Relaxed structures from a DFT study of As on In's site at the P core of the 90° Shockley partial in InP (F-43m)

They can include metastable forms and reference structures, such as a clean host or a free molecule. Learned potentials proposed many of the starting structures, and made any amorphous part.

The defect in the dipole's cell (AsIn287P288, charge +2, net moment 2 μB), relaxed in r2SCAN:
576
Lattice="20.4103 -20.5032 0.021 22.9027 20.5032 -0.0398 0 0 16.707" pbc="T T T"
P 11.422 -10.674 0.024
P 21.154 -7.262 0.002
P 28.312 -7.255 0.001
In 8.955 -6.396 0.015
In 30.708 -6.414 0.019
P 8.86 -3.833 0.011
P 30.785 -3.849 0.013
In 18.935 -2.994 0.004
P 19.317 -0.454 0.005
P 3.565 -0.443 0.021
In 8.17 0.441 0.037
In 21.73 0.439 -0.009
P 36.878 2.937 -0.004
P 22.061 2.984 -0.003
P 29.368 3.017 -0.003
P 15.006 3.102 -0.009
In 17.388 3.899 0.002
In 24.482 3.864 0.001
P 17.446 6.438 0.005
P 24.596 6.419 -0.002
In 34.308 7.244 -0.003
In 19.839 7.281 -0.005
In 27.017 7.266 0.009
P 19.846 9.831 -0.005
P 27.052 9.828 -0.006
In 15.04 10.664 0.001
In 22.241 10.693 -0.015
In 29.474 10.672 0.009
P 14.989 13.221 0.019
P 29.442 13.239 -0.018
P 22.184 13.251 -0.027
In 24.587 14.102 -0.029
In 31.855 3.792 0.135
P 31.88 6.369 0.05
In 33.172 -3.029 0.175
In 14.55 0.594 0.206
P 33.93 -0.588 0.893
In 12.045 0.634 1.428
P 35.999 -0.618 1.745
P 12.752 -3.72 1.946
In 12.677 -6.311 2.039
P 30.023 -0.479 2.031
In 25.337 0.449 2.028
In 40.843 0.446 2.027
P 11.434 3.064 2.004
In 6.75 3.902 2.029
In 13.8 3.968 2.044
In 9.064 7.302 2.033
P 20.811 16.648 2.026
In 23.204 17.51 2.031
P 22.85 20.06 2.027
P 17.627 -17.509 2.087
In 20.035 -16.649 2.089
P 19.916 -14.096 2.091
P 27.09 -14.06 2.073
In 15.031 -13.272 2.099
In 22.318 -13.238 2.087
P 15.041 -10.69 2.094
P 22.292 -10.683 2.088
P 29.451 -10.667 2.078
In 31.861 -9.886 2.082
In 10.219 -9.782 2.118
In 17.469 -9.829 2.094
In 24.689 -9.817 2.088
P 31.847 -7.352 2.083
P 17.527 -7.261 2.1
P 24.73 -7.264 2.087
P 10.238 -7.192 2.101
In 19.956 -6.41 2.093
In 27.127 -6.413 2.086
P 27.236 -3.857 2.081
P 5.215 -3.83 2.097
P 20.112 -3.849 2.1
In 36.498 -3.135 2.079
In 7.638 -2.96 2.13
In 22.542 -2.974 2.082
In 29.627 -3.019 2.103
In 15.287 -2.95 2.07
P 15.852 -0.449 2.15
P 22.903 -0.429 2.077
In 4.753 0.434 2.111
In 18.244 0.419 2.131
P 4.396 2.978 2.069
P 18.501 2.97 2.089
P 25.695 2.994 2.081
In 35.541 3.713 2.085
In 20.898 3.849 2.093
In 28.148 3.846 2.107
P 35.509 6.311 2.073
P 21.005 6.405 2.085
P 28.235 6.408 2.099
P 13.846 6.493 2.079
In 30.674 7.235 2.146
In 16.252 7.285 2.081
In 23.406 7.277 2.088
P 16.242 9.83 2.083
P 23.438 9.837 2.077
P 30.707 9.818 2.101
In 18.638 10.673 2.076
In 25.847 10.693 2.081
P 18.579 13.225 2.063
P 25.81 13.256 2.064
In 20.967 14.092 2.057
In 28.225 14.108 2.071
In 34.225 -6.519 2.175
P 7.217 -0.41 2.217
P 34.142 -3.982 2.317
P 33.028 2.882 2.264
In 32.337 0.415 2.655
P 12.181 -0.403 3.848
In 37.076 0.424 4.004
In 11.606 -2.91 4.094
P 39.563 -0.437 4.052
In 1.125 0.433 4.144
In 28.817 0.429 4.074
P 14.907 2.979 4.121
P 7.914 3.125 4.145
In 39.287 3.834 4.131
In 10.302 3.972 4.096
P 10.264 6.499 4.121
P 22.173 13.236 4.143
In 24.573 14.091 4.146
P 24.424 16.648 4.126
In 19.629 17.526 4.116
P 21.229 -17.52 4.178
In 23.62 -16.651 4.176
P 16.278 -14.108 4.181
P 23.507 -14.102 4.177
In 18.697 -13.25 4.178
In 25.896 -13.241 4.172
P 11.426 -10.693 4.198
P 18.682 -10.69 4.178
P 25.858 -10.695 4.175
In 28.251 -9.859 4.169
In 13.838 -9.781 4.175
In 21.094 -9.833 4.177
P 21.148 -7.274 4.178
P 28.253 -7.323 4.174
P 13.87 -7.192 4.155
In 30.664 -6.585 4.179
In 16.323 -6.379 4.187
In 23.553 -6.405 4.176
In 9.027 -6.28 4.19
P 30.645 -4.065 4.168
P 37.693 -3.901 4.177
P 16.444 -3.813 4.198
P 23.697 -3.849 4.177
P 9.052 -3.666 4.186
In 3.927 -3.005 4.172
In 18.919 -2.98 4.19
In 26.101 -2.983 4.173
P 3.539 -0.457 4.159
P 26.428 -0.436 4.152
In 14.639 0.421 4.205
In 21.765 0.433 4.199
P 29.348 2.948 4.206
P 22.077 2.982 4.177
P 36.848 2.967 4.157
In 17.312 3.829 4.161
In 24.497 3.857 4.172
P 17.408 6.384 4.161
P 24.611 6.419 4.172
In 19.805 7.25 4.166
In 34.311 7.219 4.171
In 12.664 7.306 4.167
In 27.028 7.285 4.182
P 12.645 9.839 4.167
P 19.829 9.805 4.157
P 27.075 9.853 4.169
In 15.055 10.625 4.185
In 22.223 10.678 4.16
In 29.5 10.716 4.18
P 15.026 13.164 4.214
P 29.504 13.301 4.156
In 17.396 14.048 4.162
P 19.333 -0.443 4.251
In 8.258 0.618 4.316
P 31.879 6.339 4.254
In 31.848 3.757 4.357
In 32.935 -3.122 4.45
P 32.251 -0.639 5.135
In 10.957 0.629 5.794
P 30.177 -0.631 5.976
In 40.809 0.431 6.147
P 36.114 -0.511 6.151
P 4.392 2.987 6.244
P 11.425 3.085 6.191
In 13.845 3.876 6.233
P 13.835 6.422 6.239
In 9.066 7.296 6.22
P 23.43 9.831 6.249
In 18.643 10.644 6.247
P 18.603 13.194 6.232
P 25.8 13.247 6.235
In 20.977 14.093 6.229
In 28.216 14.093 6.236
P 20.825 16.652 6.21
In 23.213 17.519 6.216
P 22.847 20.069 6.186
P 17.601 -17.52 6.264
In 20.016 -16.661 6.265
P 19.904 -14.105 6.27
P 27.089 -14.06 6.269
In 15.07 -13.232 6.272
In 22.308 -13.248 6.268
P 15.057 -10.662 6.26
P 22.282 -10.692 6.269
P 29.454 -10.669 6.257
In 31.86 -9.869 6.282
In 10.219 -9.79 6.283
In 17.485 -9.821 6.267
In 24.679 -9.828 6.262
P 17.541 -7.26 6.263
P 24.716 -7.276 6.268
P 31.85 -7.333 6.288
P 10.234 -7.198 6.277
In 34.242 -6.53 6.322
In 19.967 -6.409 6.27
In 27.116 -6.443 6.267
In 12.673 -6.319 6.262
P 20.126 -3.853 6.271
P 27.206 -3.892 6.275
P 5.201 -3.849 6.252
P 12.739 -3.724 6.26
In 29.6 -3.125 6.252
In 36.507 -3.057 6.261
In 7.622 -2.973 6.252
In 22.556 -2.981 6.28
In 15.251 -2.927 6.301
P 7.053 -0.454 6.292
P 22.934 -0.438 6.283
In 4.651 0.438 6.253
In 18.085 0.431 6.311
In 25.347 0.456 6.272
P 18.473 2.972 6.255
P 25.682 3.001 6.27
In 20.883 3.842 6.254
In 35.634 3.823 6.296
In 6.754 3.902 6.263
In 28.124 3.853 6.267
P 20.994 6.401 6.255
P 28.229 6.413 6.274
P 35.558 6.387 6.262
In 16.242 7.231 6.252
In 30.665 7.248 6.32
In 23.398 7.27 6.254
P 16.257 9.771 6.251
P 30.703 9.825 6.274
In 25.841 10.684 6.253
P 15.609 -0.381 6.411
P 34.19 -3.989 6.462
P 33.216 2.915 6.457
In 33.828 0.432 6.864
P 10.529 -0.474 8.061
In 29.137 0.438 8.228
In 37.345 0.379 8.194
In 25.896 -13.2 8.347
In 28.28 -9.811 8.342
P 13.896 -7.231 8.332
P 37.69 -3.945 8.336
P 16.484 -3.845 8.35
In 3.96 -2.992 8.348
In 11.281 -2.954 8.261
P 39.742 -0.461 8.282
P 26.645 -0.426 8.284
In 1.119 0.428 8.335
In 21.731 0.441 8.341
P 7.936 2.995 8.324
P 22.057 2.987 8.349
P 29.39 2.978 8.333
P 15.002 3.101 8.343
In 39.286 3.843 8.329
In 10.281 3.939 8.294
In 24.478 3.866 8.35
P 17.442 6.437 8.349
P 24.591 6.421 8.349
P 10.253 6.469 8.304
In 12.661 7.261 8.326
In 19.834 7.282 8.345
P 12.651 9.794 8.332
P 19.842 9.832 8.343
P 27.049 9.827 8.346
In 15.065 10.573 8.341
In 22.237 10.694 8.337
P 15.052 13.106 8.342
P 29.439 13.238 8.333
P 22.183 13.252 8.324
In 17.415 14.014 8.32
In 24.586 14.103 8.325
P 24.452 16.662 8.304
In 19.633 17.488 8.313
P 21.228 -17.522 8.351
In 23.618 -16.653 8.354
P 16.281 -14.099 8.364
P 23.517 -14.098 8.354
In 18.7 -13.241 8.361
P 11.421 -10.681 8.377
P 18.684 -10.679 8.36
P 25.881 -10.654 8.35
In 13.845 -9.808 8.355
In 21.098 -9.822 8.359
P 21.156 -7.261 8.363
P 28.313 -7.261 8.354
In 8.952 -6.397 8.366
In 16.34 -6.404 8.353
In 23.568 -6.394 8.363
In 30.713 -6.431 8.368
P 30.802 -3.869 8.376
P 8.857 -3.833 8.362
P 23.74 -3.834 8.372
In 18.935 -2.992 8.357
In 26.16 -2.958 8.383
P 19.316 -0.45 8.358
P 3.565 -0.444 8.376
In 8.168 0.437 8.39
P 36.875 2.917 8.366
In 17.384 3.899 8.351
P 31.886 6.339 8.405
In 34.307 7.235 8.353
In 27.013 7.265 8.359
In 29.471 10.671 8.36
In 31.874 3.753 8.501
In 14.547 0.594 8.558
In 33.215 -3.13 8.664
P 33.903 -0.649 9.318
In 12.04 0.63 9.783
P 35.991 -0.68 10.117
P 12.749 -3.719 10.298
P 17.633 -17.51 10.443
In 20.039 -16.646 10.443
P 19.921 -14.093 10.445
P 27.085 -14.062 10.426
In 22.323 -13.233 10.441
P 15.042 -10.691 10.448
P 22.302 -10.677 10.443
P 29.443 -10.675 10.43
In 31.853 -9.913 10.438
In 17.469 -9.828 10.449
In 24.7 -9.809 10.443
P 31.856 -7.382 10.426
P 24.752 -7.255 10.447
In 19.955 -6.407 10.449
In 27.152 -6.404 10.444
In 12.675 -6.311 10.39
P 5.214 -3.83 10.45
In 36.49 -3.201 10.446
In 22.537 -2.969 10.441
In 15.283 -2.948 10.421
P 30.054 -0.467 10.415
P 22.92 -0.425 10.417
In 40.851 0.445 10.389
In 25.363 0.453 10.352
P 4.394 2.978 10.422
P 18.496 2.977 10.443
P 25.698 2.997 10.425
P 11.432 3.06 10.358
In 28.156 3.83 10.441
In 6.748 3.901 10.383
In 20.894 3.853 10.444
In 13.797 3.963 10.399
P 35.51 6.309 10.429
P 20.999 6.409 10.438
P 28.238 6.397 10.44
P 13.846 6.487 10.433
In 9.059 7.295 10.389
In 16.259 7.258 10.441
In 23.401 7.279 10.44
P 16.255 9.796 10.448
P 23.433 9.838 10.43
P 30.706 9.816 10.448
In 18.643 10.659 10.435
In 25.844 10.693 10.433
P 18.593 13.211 10.428
P 25.807 13.256 10.418
In 20.977 14.086 10.418
In 28.223 14.108 10.424
P 20.839 16.642 10.4
In 23.224 17.511 10.395
P 22.858 20.061 10.386
In 15.03 -13.273 10.454
In 10.217 -9.782 10.468
P 17.526 -7.26 10.454
P 10.236 -7.191 10.452
In 34.279 -6.702 10.476
P 20.109 -3.846 10.455
P 27.321 -3.85 10.475
In 7.638 -2.962 10.483
In 29.726 -3.003 10.488
P 15.849 -0.447 10.503
In 4.753 0.434 10.466
In 18.24 0.425 10.481
In 35.534 3.71 10.451
In 30.675 7.233 10.489
P 7.217 -0.412 10.572
P 33.04 2.839 10.636
P 34.187 -4.211 10.735
In 32.362 0.362 11.166
P 12.181 -0.403 12.205
In 37.067 0.415 12.345
In 11.605 -2.911 12.447
P 39.561 -0.437 12.407
In 28.781 0.456 12.423
P 21.238 -17.513 12.532
In 23.628 -16.638 12.53
P 16.282 -14.106 12.535
P 23.522 -14.087 12.531
In 18.701 -13.247 12.531
In 25.911 -13.215 12.525
P 11.425 -10.685 12.548
P 18.687 -10.686 12.531
P 25.892 -10.662 12.528
In 13.838 -9.777 12.526
In 21.1 -9.829 12.53
In 28.288 -9.804 12.521
P 21.155 -7.27 12.531
P 13.868 -7.188 12.507
P 28.339 -7.249 12.526
In 30.769 -6.5 12.526
In 16.321 -6.375 12.539
In 23.561 -6.399 12.528
In 9.026 -6.279 12.542
P 37.707 -3.914 12.544
P 16.437 -3.81 12.55
P 23.707 -3.844 12.527
P 9.052 -3.666 12.54
In 3.935 -3.005 12.53
In 18.909 -2.974 12.538
In 26.112 -2.978 12.527
P 3.543 -0.458 12.515
P 26.404 -0.428 12.496
In 1.133 0.44 12.5
In 21.77 0.437 12.537
P 14.908 2.979 12.478
P 22.078 2.986 12.525
P 36.855 2.964 12.51
P 7.913 3.124 12.499
In 17.313 3.829 12.523
In 39.291 3.836 12.484
In 24.498 3.858 12.518
In 10.301 3.969 12.451
P 17.407 6.384 12.534
P 24.611 6.42 12.52
P 10.262 6.497 12.475
In 19.805 7.247 12.526
In 34.31 7.23 12.52
In 12.664 7.297 12.522
In 27.031 7.28 12.525
P 12.648 9.829 12.522
P 19.829 9.802 12.521
P 27.076 9.849 12.517
In 22.225 10.674 12.519
In 29.499 10.717 12.528
P 22.176 13.233 12.507
P 29.504 13.301 12.507
In 17.404 14.035 12.524
In 24.576 14.089 12.504
P 24.434 16.646 12.489
In 19.637 17.529 12.474
P 30.964 -3.922 12.561
As 33.129 -2.98 12.633
P 19.335 -0.439 12.597
In 14.64 0.42 12.562
P 29.349 2.966 12.554
P 31.878 6.354 12.6
In 15.071 10.58 12.556
P 15.051 13.109 12.575
In 8.257 0.618 12.671
In 31.853 3.776 12.695
P 32.087 -0.667 13.673
In 10.959 0.629 14.151
P 30.03 -0.516 14.431
P 36.065 -0.481 14.487
In 40.813 0.435 14.496
P 11.427 3.087 14.546
P 22.849 20.072 14.537
P 17.608 -17.515 14.616
In 20.022 -16.656 14.618
P 19.91 -14.1 14.623
P 27.09 -14.055 14.623
In 15.078 -13.219 14.623
In 22.315 -13.242 14.62
P 15.061 -10.651 14.612
P 22.293 -10.685 14.62
P 29.454 -10.661 14.611
In 31.858 -9.872 14.632
In 10.22 -9.784 14.636
In 17.488 -9.816 14.618
In 24.69 -9.819 14.613
P 17.54 -7.255 14.614
P 24.737 -7.267 14.615
P 10.235 -7.193 14.63
In 34.223 -6.522 14.625
In 19.966 -6.407 14.618
In 27.139 -6.431 14.612
In 12.673 -6.317 14.616
P 5.205 -3.85 14.61
P 20.115 -3.851 14.616
P 27.27 -3.884 14.597
P 34.08 -3.95 14.602
P 12.739 -3.722 14.615
In 7.625 -2.973 14.609
In 22.54 -2.978 14.617
In 29.659 -3.04 14.595
In 36.448 -3.025 14.561
P 7.054 -0.454 14.648
P 22.918 -0.436 14.629
In 4.653 0.441 14.607
In 25.324 0.468 14.618
P 4.394 2.991 14.598
P 18.477 2.971 14.614
P 25.68 3.008 14.62
In 20.888 3.839 14.609
In 6.755 3.907 14.617
In 13.847 3.877 14.589
In 28.121 3.864 14.617
In 35.646 3.855 14.637
P 13.837 6.423 14.597
P 20.999 6.398 14.612
P 28.227 6.423 14.623
P 35.565 6.413 14.61
In 16.241 7.242 14.627
In 9.066 7.302 14.571
In 23.404 7.266 14.608
P 16.252 9.785 14.648
P 23.435 9.827 14.605
P 30.702 9.835 14.624
In 18.643 10.646 14.61
In 25.846 10.68 14.605
P 18.598 13.196 14.604
P 25.804 13.243 14.591
In 20.974 14.093 14.589
In 28.219 14.092 14.591
P 20.826 16.652 14.567
In 23.214 17.521 14.573
P 31.844 -7.334 14.651
In 15.25 -2.925 14.656
In 18.092 0.43 14.664
In 30.662 7.261 14.666
P 15.614 -0.38 14.766
P 33.22 2.989 14.802
In 33.774 0.505 15.179
P 10.53 -0.473 16.418
In 37.338 0.403 16.51
In 11.284 -2.952 16.618
P 39.73 -0.451 16.624
In 29.016 0.492 16.623
In 10.283 3.947 16.648
In 19.593 17.495 16.642
P 21.229 -17.521 16.705
In 23.619 -16.651 16.709
P 16.284 -14.091 16.715
P 23.518 -14.096 16.708
In 18.703 -13.237 16.713
In 25.898 -13.198 16.703
P 18.684 -10.676 16.711
P 25.883 -10.651 16.705
In 13.846 -9.804 16.708
In 21.099 -9.821 16.708
In 28.282 -9.806 16.701
P 13.896 -7.228 16.685
In 16.341 -6.403 16.706
In 23.565 -6.396 16.704
P 37.629 -3.917 16.65
P 16.484 -3.845 16.704
P 23.724 -3.837 16.7
In 3.959 -2.992 16.704
In 26.137 -2.961 16.683
P 26.569 -0.42 16.656
In 1.119 0.429 16.688
P 7.939 2.999 16.677
In 39.291 3.852 16.678
P 10.257 6.478 16.655
In 12.665 7.274 16.681
P 12.652 9.81 16.685
In 17.385 14.039 16.672
P 24.451 16.661 16.659
